Computed values

formula  space group  system  observed  theory  remark  result
ZrO2  P42/nmc  +2% biaxial strain in the (100) plane, other dimensions held  unstrained ZrO2 (tetragonal, P42/nmc): band gap 5.8 eV  GW (G0W0@PBEsol)  -  calculated band gap Eg 5.60 eV
Ta8ZrNb  P-1  -  -  r2SCAN  -  mass density 14.66 g/cc; ⟨dNN⟩ 2.846 Å; lattice parameter a 5.526 Å; b-axis lattice constant 5.532 Å; c lattice constant 6.649 Å; mean nearest-neighbour (NN) distance of niobium for a coordination number of 8 2.896 Å
Er2O2S  P-3m1  -  -  r²SCAN+SOC  -  net magnetization 1.18 μB per atom
ZnGePSb  Cc  -  -  GLLB-SC  -  reciprocal of the direction-averaged inverse hole effective mass 0.114 m_0
LaYO3  P2/m  -  -  HSE06  -  calculated band gap Eg 5.20 eV
TiNbTa4C6  C2/m  -  -  TM  -  calculated band gap Eg 0.00 eV
tungstenite (WS2)  P63/mmc  -4.5% axial strain along [1-100] at fixed cross-section  unstrained WS2 (P63/mmc): smallest direct gap 2.0 eV (300 K, A exciton transition energy, exciton binding not added)  GFN1-xTB (tight binding)  doubtful: it relaxed to a cell whose proportions differ from the given one's by over 8%  calculated min. direct gap 2.116 eV
LaVO4  P2/c  on the lattice of LaTaO4  -  r²SCAN+rVV10  -  calculated min. direct gap 2.470 eV
Mg4Bi2AsPO12  Amm2  under an applied pressure of 3 GPa  -  r2SCAN  -  lattice parameter a 5.309 Å; b-axis lattice constant 7.785 Å; c lattice constant 11.90 Å; mass density 5.492 g/cc; ⟨dNN⟩ 1.813 Å; maximum first-shell As–neighbour separation r_max 1.684 Å
Sr2Pd3In  R-3m  -  -  HSEsol  -  average DOS within approximately ±0.2 eV of the Fermi level 0.355 states/eV per atom
Li2SrGeSe2S2  Fmm2  -  -  EV93  -  electron band mass 0.47 m_0
Mg4Pt2SnGe  P-6m2  -  -  r2SCAN  -  average DOS within approximately ±0.2 eV of the Fermi level 0.187 states/eV per atom
SrCaAg3In  Cm  -  -  HSE12s  -  calculated band gap Eg 0.00 eV
Be2LiGaSe4  I-42m  -  -  r2SCAN  -  reciprocal of the direction-averaged inverse hole effective mass 0.445 m_0
Sn2HfSiO8  C2/m  -  -  r2SCAN  -  Hf-site bond length averaged over the 6 nearest neighbours 2.076 Å
Ca2BeN2  I4/mmm  -  -  r2SCAN  -  mass density 2.693 g/cc; ⟨dNN⟩ 1.891 Å; lattice parameter a 3.544 Å; c lattice constant 11.50 Å; Ca-site bond length averaged over the 5 nearest neighbours 2.501 Å